DFT results

With r2SCAN+rVV10, we obtain for Cs2K2BeP2 [R-3m] an E_form of -0.50 eV per atom.
With r²SCAN, we obtain for U3BC3 [P4/nmm] a largest local moment of 1.18 μB, a saturation magnetisation μ_0M_s of 0.05 T, a magnitude of the spin polarization at the Fermi level of 19 % and an E(lowest non-FM order) − E(FM) of -21 meV per magnetic atom.
With r²SCAN, we obtain for Mn2Se2S [R-3m] a net magnetic moment μ of 1.60 μB/atom.
Calculations on stannite-type CZGS with r²SCAN yield a Debye-averaged speed of sound of 3.21 km/s, a max. P-wave velocity V_P over all directions of 5.87 km/s, a minimum acoustic velocity v_min over all propagation directions of 2.26 km/s, a polycrystalline acoustic impedance of 24.2 MRayl and a Cahill minimum thermal conductivity κ_min at room temperature of 0.81 W m-1 K-1.
With GGA-PBE, we obtain for LuHfIr2Ge [Imm2] a calculated density of 14.34 g/cm3, an energy above the convex hull of competing phases of 162 meV per atom, a cohesive energy E_c of 6.56 eV per atom and a density of states at the Fermi level of 0.62 per eV per atom.
With r²SCAN, we obtain for Na3VCl6 [P21/c] a largest local moment of 1.74 μB, a saturation magnetisation μ_0M_s of 0.00 T and an E(lowest non-FM order) − E(FM) of -3 meV per magnetic atom.
Calculations on CsLiHgS2 [I-4m2] with G0W0@r2SCAN (with r2SCAN's spin-orbit coupling added) yield a theoretical G0W0+SOC direct band gap of 2.70 eV and a theoretical G₀W₀+SOC gap difference E_g(direct) − E_g(fundamental) of 0.00 eV.
Calculations on Na3AuF4 [P-3m1] with DD-RSH-CAM with spin-orbit coupling yield a theoretical DD-RSH-CAM minimum direct gap minus fundamental gap of 0.63 eV.
With GGA-PBE, we obtain for SmNi3Sn2 [P6/mmm] a bulk modulus K of 106 GPa.
With r2SCAN+rVV10, we obtain for RbScCl3 [P6_3/mmc] a theoretical bandgap of 0.00 eV.
With r²SCAN, we obtain for CaCo2 [Fd-3m] an E_form of 0.18 eV per atom.
With r²SCAN, we obtain for BaB2C6 [P6/mmm] a net magnetic moment μ of 0.00 μB/atom.
Calculations on Tl2MgNiF6 [P4/mmm] with r2SCAN+U yield a calculated density of 7.38 g/cm3 and an energy above the convex hull of competing phases of 3 meV per atom.
Calculations on UNBr (uranium nitride bromide) [P4/nmm] with HSE yield a theoretical direct band gap of 1.70 eV.
With r²SCAN, we obtain for NaFeSiF7 [Imma] (element: Na) an energy relative to competing phases after complete removal of sodium of 65 meV per atom.
Calculations on CeIr3 [P63/mmc] with GGA-PBE yield a net magnetic moment μ of 0.00 μB/atom.